Computed values

* SnTa4Nb4O21(100) surface (space group P2/c), another cut: DFT (r2SCAN) E_surf 1.0 J/m²
* Ti4Au2SiC2(0001) surface (space group P63/mmc): DFT (PBEsol) E_surf 0.9 J/m²
* ZrPt5Al (space group C2/m), (100) surface: DFT (PBEsol) E_surf 2.2 J/m²
* Cs8Ta5V3N16(111) surface (space group P-43m): DFT (r2SCAN) (remark: may be polar) E_surf 1.2 J/m²
* ZrCuH(101) surface (space group P4/nmm): DFT (r2SCAN) E_surf 1.9 J/m²
* BSb (space group F-43m), (311) surface: DFT (r2SCAN) (remark: may be polar) E_surf 1.3 J/m²
* Zn2Ge3Ta2O13(12-1) surface (space group P-1): DFT (r2SCAN) E_surf 1.0 J/m²
* ThTiN2(111) surface (space group Pnma): DFT (r2SCAN) E_surf 1.7 J/m²
* TiWFe4Al2(10-11) surface (space group R3m): DFT (r2SCAN) E_surf 2.3 J/m²
* CeGe7O16(11-2) surface (space group C2): DFT (r2SCAN) E_surf 0.9 J/m²
* Ba3AuO4(001) surface (space group Cmmm): r2SCAN+rVV10 E_surf 0.7 J/m²
* Li4MoO5(21-1) surface (space group P-1): DFT (r2SCAN) E_surf 0.7 J/m²
* Au (space group Im-3m), (111) surface: DFT (r2SCAN) E_surf 1.0 J/m²; vs observed: Au (fcc, Fm-3m): mean surface energy 1.4 J/m² (solid surface tension)
* γ-Ca3(PO4)2(11-20) surface: DFT (r2SCAN) E_surf 0.9 J/m²
* NaMo2O5 (space group C2/m), (100) surface: DFT (r2SCAN) E_surf 0.4 J/m²
* LaAlN2(101) surface (space group P4/nmm): r2SCAN+rVV10 E_surf 1.6 J/m²
* Hg10GeTcSe4S8(001) surface (space group P1): r2SCAN+rVV10 (remark: perhaps lowered by a distortion) E_surf 0.3 J/m²
* BaCu4Ag(010) surface (space group Cmmm): DFT (r2SCAN) E_surf 0.7 J/m²
* BaCu6Si2 (space group Cmcm), (100) surface: DFT (r2SCAN) E_surf 1.1 J/m²
* SnNbO3F(100) surface (space group P21/c): r2SCAN+rVV10 E_surf 0.2 J/m²
* Y5Ge4Se14 (space group P1), (-111) surface: r2SCAN+rVV10 E_surf 0.5 J/m²
* FeCoGe2(210) surface (space group P21): DFT (r2SCAN) E_surf 1.3 J/m²
* Ge3Mo2O9(01-1) surface (space group P-1): r2SCAN+U E_surf 1.2 J/m²
* Au3VTe4(221) surface (space group P-43m): r2SCAN+rVV10 (remark: may be polar) E_surf 0.5 J/m²